NaBi3O4Cl2 (Amm2) by r2SCAN -> D_calc 7.03 g/cm^3, energy relative to competing phases -20 meV atom⁻¹, cohesive energy 3.71 eV atom⁻¹
TlAlF4 (P4/mmm) by r2SCAN+rVV10 -> D_calc 6.19 g/cm^3, energy relative to competing phases 10 meV atom⁻¹, cohesive energy 4.89 eV atom⁻¹ [experiment: density 6.09 g/cm³ (tetragonal)]